Computed values

| formula | case | functional | remark | result |
|---|---|---|---|---|
| clean Ru(0001) | surface Ru atom (bonded to 9 Ru, and to O of the adsorbate; level with the adsorbate-free surface's top heavy atom; one of 5 alike) beside reacted MeSO3H (split into CH3O2S (on Ru) and OH (on Ru)), coverage 0.99 per nm² | PBEsol ΔSCF on r2SCAN+rVV10 geometries | its lab check passed, but had no case like this; other products may be lower | core-level Ru 3d5/2 binding energy (from the Fermi level, calibrated to one measured line) 279.82 eV; core-level Ru 3d5/2 binding-energy shift (relative to the substrate's own line) -0.17 eV |
| bare RuAl(110) surface | surface Ru atom (bonded to 6 Al and 4 Ru, and to O of the adsorbate; level with the adsorbate-free surface's top heavy atom) beside intact adsorbed MoOCl4, coverage 1.00 per nm² | RPBE ΔSCF on r2SCAN+rVV10 geometries | its lab check passed, but had no case like this; its calibration, in a metal, may not carry over; at best metastable, as a reacted form is lower | core-level Ru 3d5/2 binding energy (from the Fermi level, calibrated to one measured line) 278.56 eV |